Computed values

When a surface Co atom (bonded to 9 Co, and to Cl of the adsorbate; level with the adsorbate-free surface's top heavy atom; one of 2 alike) beside reacted ClF3 (split into Cl (on Co) and 3 × F (on Co)) on clean Co(0001) (coverage 1.19 per nm²) is calculated with r2SCAN ΔSCF on r2SCAN+rVV10 geometries (remark: its lab check passed, but had no case like this; other products may be lower; about the mean of a spin-split line), the core-level Co 2p3/2 binding-energy shift (relative to the substrate's own line) is -0.20 eV, the initial-state part of the Co 2p3/2 shift (relative to the substrate's own line) is -0.22 eV and the final-state (screening) part of the Co 2p3/2 shift (relative to the substrate's own line) is 0.02 eV.